Simulation summary

compound; symmetry; method; remark; top optical phonon [cm⁻¹]
tetragonal GePdNi₂Si₂; No. 99; HSE; without LO-TO splitting; 366